DFT results

crystal, functional, aluminum-hydrogen distance in the activated complex (bond being broken) [Å], magnitude of the imaginary frequency at the transition state in the rigid-slab approximation [1/cm], total net Bader charge of the adsorbed species in the TS geometry [e], change in forward activation energy on including zero-point energy [eV]
reaction AlH* → Al* + H* on the Al/Sc-terminated Al3Sc(111) surface, rev-vdW-DF2, 2.21, 389, -0.62, -0.04
decomposition AlH2Cl* → AlHCl* + H* over Al-terminated γ-TiAl(110), rev-vdW-DF2, 2.26, 51, -1.52, -0.05